HSE06 hybrid DFT gives Ba substituting for Rb (site 1 of 2) in Rb2InBiBr6 (R3) (1 in 6) (remark: doubtful: the cells may be in different spin or electronic states, so their differences needn't come from the stated change) a calculated largest spacing between adjacent energy levels near the Fermi level of 1.590 eV and a calculated gap between the highest occupied and lowest unoccupied levels of 0.000 eV.

evGW0@r²SCAN gives substitutional Te on the Si site (6-fold site) in benitoite-type BaSi₄O₉ (substituted fraction x = 1/8) a calculated largest spacing between adjacent energy levels near the Fermi level of 5.513 eV and a calculated gap between the highest occupied and lowest unoccupied levels of 5.513 eV.

r²SCAN+rVV10 predicts that As substituting for S (site 1 of 4) in Li2CoGeS4 (Pc) (1 in 16) has a calculated largest spacing between adjacent energy levels near the Fermi level of 0.544 eV and a calculated gap between the highest occupied and lowest unoccupied levels of 0.544 eV.

HSE06+D3(BJ) predicts that a neutral S vacancy (site 6 of 7) in Hf₂Zr₂S₇Se (P3m1, No. 156) (48-atom simulation cell) (remark: doubtful: the moment doesn't fit the electron count, so bands are partly filled on this k-mesh) has a calculated largest spacing between adjacent energy levels near the Fermi level of 0.579 eV, a calculated gap between the highest occupied and lowest unoccupied levels of 0.000 eV, a total spin moment per cell of 1.5 Bohr magnetons and a maximum atom-resolved spin moment of 0.190 Bohr magnetons.

B1WC predicts that Mn substituting for Si in β-Y2Si2O7 (C2/m) (1 in 6) has a calculated largest spacing between adjacent energy levels near the Fermi level of 2.449 eV, a calculated gap between the highest occupied and lowest unoccupied levels of 2.449 eV, a total spin moment per cell of 3 Bohr magnetons and a maximum atom-resolved spin moment of 2.625 Bohr magnetons.

HSE06+D3(BJ) predicts that Be substituting for Ga in beta-GaSe (P63/mmc) (6.25% Be) has a calculated largest spacing between adjacent energy levels near the Fermi level of 1.217 eV and a calculated gap between the highest occupied and lowest unoccupied levels of 0.000 eV. When undoped GaSe (hexagonal, P63/mmc) is measured, the band gap is 2.09 eV.

TASK gives As substituting for Se (site 2 of 2) in NaCrSe2 (R3m) (1 in 14) a calculated largest spacing between adjacent energy levels near the Fermi level of 0.724 eV and a calculated gap between the highest occupied and lowest unoccupied levels of 0.000 eV.

r²SCAN+rVV10 gives substitutional Tl on the In site in InGaAl₄Sb₆ (Pm, No. 6) (substituted fraction x = 1/4) a calculated largest spacing between adjacent energy levels near the Fermi level of 0.932 eV and a calculated gap between the highest occupied and lowest unoccupied levels of 0.932 eV.